Calculated properties

Sr₇FeIr₂O₁₂ (R32, #155); r2SCAN meta-GGA; magnetic moment 0.18 μ_B/atom
HfTiSi₂O₈ (Immm, #71); B3LYP; computed bandgap 3.28 eV